Computed values

Li1 Nb3 O12 Sr4 in Im-3m by r²SCAN -> volume per atom 13.0 Å3/atom
Cs1 I3 K2 in I4/mmm by HSE -> volume per atom 51.0 Å3/atom
Ta3Nb5N12 in Pm by r²SCAN -> volume per atom 10.0 Å3/atom
Sr2Au2Bi in Cmmm by r²SCAN+SOC -> volume per atom 28.5 Å3/atom
Be1 Mg3 S4 in I-42m by MACE-MPA-0 (machine-learned potential) -> volume per atom 20.7 Å3/atom
ZrTa5Nb4 in P4/mmm by GGA-PBEsol -> volume per atom 18.1 Å3/atom
Co1 Ir2 Ru3 in P-3m1 by MACE-MPA-0 (machine-learned potential) -> volume per atom 13.8 Å3/atom
MgSnN2 in Pna21 by GGA-PBEsol -> volume per atom 13.9 Å3/atom
Y3AlN in Pm-3m by DFT-LDA -> volume per atom 20.6 Å3/atom
V2Pt in Fmmm by GGA-PBEsol (remark: doubtful: it relaxed to a cell whose proportions differ from the given one's by over 8%) -> volume per atom 13.7 Å3/atom
La1 Lu1 O8 W2 in C2 by GGA-PBEsol -> volume per atom 12.5 Å3/atom
Sc8Te3S5Se2 in P1 by MACE-MPA-0 (machine-learned potential) -> volume per atom 22.4 Å3/atom